Simulation summary

compound	system	method	remark	(0/2−) thermodynamic transition level below the conduction band edge [eV]	(0/2−) thermodynamic transition level above the valence band edge [eV]
interstitial O in amorphous InGaZnO4	at a site where it rests at charge 0 as a peroxide ion, with O bonded to Zn at 1.97 Å, Zn at 2.02 Å, In at 2.52 Å, and O bonded to Ga at 1.92 Å, In at 2.23 Å	DD-PBE0	a learned potential made the glass; not checked against measurements, and a related check on crystals missed; one site in one model	1.21	2.21